First-principles data

A complex of a vacant Si site and Si-site As (Va_Si–As_Si) in 4H-CSi (P6_3mc, hexagonal) (4H polytype, charge -1, spin 1, on the quasi-cubic site of Si and the quasi-cubic site of Si, about C1 symmetry, nucleus: C with 3 Si at 1.83 to 1.84 Å, with the most spin) was studied in PBEsol on HSE06 geometries, where its isotropic HFCC for ¹³C equals 46.0 MHz, its dipolar ¹³C hyperfine coupling constant T (A∥ = a_iso + 2T) equals 24.5 MHz and its net unpaired spin inside the atomic Voronoi polyhedron equals 0.573 electrons.